First-principles data

| formula | space group | system | functional | mean-field Néel temperature T_N from disordered spin configurations [K] |
|---|---|---|---|---|
| Fe(OH)2 | P-3m1 | transition: Néel | r2SCAN disordered spins, mean field | 96 |